With DD-RSH-CAM, we obtain for Ca on Cd's site in Mg3CdTe4 (P-43m) (an ordered alloy) a single stable charge state of the dopant of 0.00 e.

With HSE, we obtain for Sr on Ge's site in Ge4SeS3 (P-1) (an ordered alloy, on the 2i site with 3 S neighbours at a mean 2.44 Å) a single stable charge state of the dopant of 0.00 e.

Calculations on Ca_{Zn} in zincblende zinc monosulfide with HSE yield a single stable charge state of the dopant of 0.00 e.

Calculations on Se_{Te} in zincblende zinc telluride with DD-RSH-CAM yield a single stable charge state of the dopant of 0.00 e.

Calculations on Te on Se's site in Zn4SeS3 (P-43m) (an ordered alloy) with r²SCAN with HSE06 band edges yield a single stable charge state of the dopant of 0.00 e.

With r²SCAN+rVV10 with HSE06 band edges, we obtain for Rh on As's site in As2Se3 (C2/m) (on the 4i site with 6 Se neighbours at a mean 2.68 Å) (remark: a further charge may be stable; this method missed its lab check) a single stable charge state of the dopant of 0.00 e.

Calculations on Pt_{i} in rocksalt lead monoselenide with HSE (remark: a lower state may be missing; this method missed its lab check) yield a single stable charge state of the dopant of 0.00 e.

Calculations on Ar_{i} in zincblende indium monoantimonide with HSE (remark: a lower state may be missing; this method missed its lab check) yield a single stable charge state of the dopant of 0.00 e.

Calculations on Er on Al's site in AlSb (F-43m) with HSE yield a single stable charge state of the dopant of 0.00 e.

Calculations on Be_{Cd} in zincblende cadmium(II) telluride (F-43m) with r²SCAN+rVV10 with HSE06 band edges yield a single stable charge state of the dopant of 0.00 e.

With DD-RSH-CAM, we obtain for B_{Al} in indium aluminum phosphide InAl3P4 (P-43m) (an ordered alloy) a single stable charge state of the dopant of 0.00 e.

With r²SCAN with HSE06 band edges, we obtain for Sc_{Ga} in gallium aluminum phosphide GaAl3P4 (P-43m) (an ordered alloy) a single stable charge state of the dopant of 0.00 e.

With r²SCAN+rVV10 with HSE06 band edges, we obtain for P_{Sb} in Al4AsSb3 (P-43m) (an ordered alloy) a single stable charge state of the dopant of 0.00 e.

With DD-RSH-CAM, we obtain for In on Al's site in Al2SbAs (P-4m2) (an ordered alloy) a single stable charge state of the dopant of 0.00 e.